First-principles data

The reaction Si-C + CH3OH → Si-OCH3 + H-C of one molecule with one Si-C bond in amorphous silicon oxycarbide with 9% C and no H (modelled as Si42C10O64) (lowest found in a search over such bonds) was studied in PBE0-D3(BJ) on r²SCAN+rVV10 geometries (remark: the same calculation in r2SCAN+rVV10 missed its lab check on reaction energies; the glass is a bond-switching model), where its reaction energy relative to the gas-phase molecule and the pristine glass (negative = exothermic) equals -2.67 eV.
Al on Hf's site in a stack of monoclinic HfO2(010) between TiN(001) electrodes with 7.5 more O per nm² (5.8 Å from the electrode's outer plane at interface 1, in the monoclinic HfO2, at a site bonded to 7 O, 9.4×10¹³ per cm²) was studied in HSE (remark: one site in one model; far spins add noise; a hybrid's energy for a metal is a doubtful reference; not checked against measurements), where its E_f at the electrode Fermi level, relative to fcc Al and hcp Hf equals 1.97 eV.
Within r²SCAN, an In atom (bonded to 5 O; 2.73 Å from the defect) at an O vacancy holding two H (charge +2; as one H on metal and a hydroxyl; the missing O was bonded to 3 In; nearest metals In at 2.2 Å, In at 2.3 Å, In at 2.4 Å, In at 3.2 Å and In at 3.2 Å) in amorphous In2O3 (remark: not checked against measurements; a learned potential made the glass; without the cell's charged background, about 0.2 eV higher per unit of positive charge; with the core hole its sign may differ) is found to have an initial-state In 1s core-level binding energy shift relative to the In average in the defect-free film of -0.10 eV and a change in the atom's initial-state In 1s binding energy on introducing the defect of 0.34 eV.
Within r²SCAN, interstitial H in amorphous In-Nb oxide (In:Nb = 5:1) (charge -1, with H bonded to In at 1.76 Å, In at 1.93 Å, and 2.44 Å from the nearest O) (remark: a learned potential made the glass; this method's wavenumbers just missed their lab check) is found to have a highest H vibrational frequency in the harmonic approximation of 1790 cm^-1 and a Bader charge of the hydrogen atom of -0.40 e.
Within ωB97M-V//ωB97X-D3(BJ), the gas-phase abstraction Rh(EtCp)(chd) + Br → Rh(cyclo[C(CHCH3)CHCHCHCH])(chd) + HBr (chd: 1,3-cyclohexadiene) (remark: this method missed its lab check on transition metals' reaction enthalpies) is found to have an enthalpy of reaction at 298 K of 15.5 kJ/mol, a ΔG of reaction at 100 °C and 1 bar of -0.6 kJ/mol, a ΔG of reaction at 200 °C and 1 bar of -4.9 kJ/mol, a ΔG of reaction at 300 °C and 1 bar of -9.3 kJ/mol and a ΔG of reaction at 400 °C and 1 bar of -13.7 kJ/mol.
Within HSE, a C_3≡N configuration, N substituting for the dangling-bond Si, near the Al₂O₃/4H-SiC(0001) interface (0.9 Å from the Al₂O₃/4H-SiC(0001) Si-face interface (interface 1), on the 4H-SiC side) (remark: one site in one model) is found to have a shortest bond length of the N atom, to C, charge state +1 of 1.508 Å, a partial charge of the nitrogen atom from intrinsic atomic orbitals, charge state +1 of 0.03 e and a highest Hirshfeld atomic spin density, on N, q = +1 of 0.46 μ_B.
An O atom (bonded to 2 Ga and 2 Zn; 3.25 Å from the defect) at an O vacancy (charge +2; the missing O was bonded to 1 Ga and 3 Zn; nearest metals Ga at 1.8 Å, Zn at 2.2 Å, Zn at 2.3 Å, Zn at 2.3 Å and Zn at 3.1 Å) in a-Ga-Zn-O (cation ratio Ga:Zn = 1:2) was studied in r²SCAN (remark: not checked against measurements; a learned potential made the glass; without the cell's charged background, about 0.2 eV higher per unit of positive charge; with the core hole its sign may differ), where its initial-state O 1s core-level binding energy shift relative to the O average in the defect-free film equals 0.04 eV and its change in the atom's initial-state O 1s binding energy on introducing the defect equals -0.08 eV.
Within HSE, O interstitial in 3:2:1 (In:Ga:Zn) amorphous In-Ga-Zn oxide (mean over 4 sites with 1 In + 2 Ga around the defect's anion, Fermi level at the conduction band minimum, against ½O2) (remark: a learned potential made the glass; not checked against measurements, and a related check on crystals missed) is found to have a formation energy of the defect in the -2 charge state of -1.04 eV.
Within rev-vdW-DF2, an ordered monolayer of the alkene C13H26O (Ge-H* + R-CH=CH2 → Ge-CH2CH2R*, R = 11-hydroxyundecyl) on H-terminated Ge(100)-(2×1) (one H per dimer atom) (coverage 3.13 molecules nm⁻², 1 per surface cell) (remark: this kind of calculation missed its lab check; such changes were mostly too negative) is found to have a coating-induced vacuum level shift without band bending of -0.24 eV.
A C-for-O substitution neighboring a Si-for-Zr substitution (C_O–Si_Zr) in monoclinic zirconium(IV) oxide (space group P2₁/c, No. 14) (charge +3, spin 1/2, on the O site with 3 Zr at a mean 2.09 Å, about C1 symmetry, nucleus: Si with 4 O at 1.71 to 1.84 Å and 1 C at 1.85 Å, part of the defect, 1.85 Å from the atom with the most spin) was studied in HSE, where its spin density integrated over the atom's Voronoi cell equals 0.024 electrons, its PAW-sphere s spin population of the atom equals 0.006 electrons, its spin-up minus spin-down p occupation in the atom's PAW sphere equals 0.008 electrons and its N_d↑ − N_d↓ in the atom's PAW sphere equals 0.006 electrons.
Within optB88-vdW//rev-vdW-DF2, SiH₃N(CH₃)₂* → SiH₂N(CH₃)₂* + H* on O-precovered, Si-terminated Mo₃Si(110) (16.3 O/nm²) (lateral cell area: 1.35 nm²) (remark: the same calculation in rev-vdW-DF2 missed its lab check on clean surfaces' barriers; the surface itself rearranges; counts from the reactant's rearranged layer; the top may be too high, as its layer is in a higher form than the reactant's; the search may have missed a lower arrangement of the layer; may include a further rebuilding of the surface; any barrier to entering the layer is left out) is found to have a transition-state energy referenced to the vapour-phase reactant of -1.29 eV.
an adsorbed C atom on the Si-terminated NbSi₂(10-12) surface precovered with 11.7 O atoms/nm² (lateral cell area: 1.53 nm²) was studied in optB88-vdW//rev-vdW-DF2 (remark: the same calculation in rev-vdW-DF2 missed its lab check on clean surfaces; the surface itself rearranges; the layer has a lower arrangement that the search missed; may include a further rebuilding of the surface), where its formation energy relative to CH₄(g) and H₂(g) equals 2.08 eV and its change in adsorbate binding energy from the clean surface (positive = weakened, negative = strengthened) equals 0.35 eV.
Within LAK on r²SCAN geometries, Cd-substituted BP (F-43m, B-site dopant fraction 6.25%, dopant concentration 2.7×10²¹ cm⁻³) (periodically repeated neutral dopants, lattice constants fixed at the undoped r2SCAN values, no SOC) (remark: not checked against measurements; its carriers are neither clearly free nor bound; the valence band edge is ill-defined) is found to have an energy of the lowest VBM-derived level in the doped crystal relative to the undoped VBM of -1.074 eV, a Bloch spectral weight of the lowest level of the split VBM of 35 %, a change in energy with doping of the next-to-lowest level arising from valence band edge splitting of 0.781 eV and a second-lowest-sublevel spectral weight of the split valence band edge E_v of 57 %.
Within HSE06//r²SCAN+rVV10, the reaction HCl(g) → HCl(surface, split or whole) on hydroxylated MgO(111), with 13.1 bridging OH per nm², after adsorbing 6.6 HCl per nm² (0.92 nm² cell) (remark: not checked against measurements; a rebuilt layer, which a real surface needn't reach) is found to have a mean reaction energy between zero coverage and this coverage of -0.67 eV and an average ΔE of reaction over the coverage range from 4.4 per nm² to the present coverage of -0.69 eV.
the reaction cyclo[CCHCHCHCHCH]* → CHCHCHCHCCH* on W(110) was studied in rev-vdW-DF2, where its breaking C–C bond length in the transition state equals 1.99 Å, its rigid-slab imaginary frequency at the first-order saddle point, given as a positive number equals 382 cm^-1, its net Bader charge of the adsorbate at the transition state equals -1.67 e and its zero-point energy correction to the forward activation energy equals -0.10 eV.
A Zn atom (bonded to 4 O at 1.94 to 2.04 Å) in amorphous Ga-Zn oxide (Ga:Zn = 2:1) (defect-free, quenched sample 4) was studied in LAK on r²SCAN geometries (remark: such values missed their lab check; a learned potential made the glass), where its electric quadrupole interaction constant C_Q(⁶⁷Zn) equals -17.2 MHz.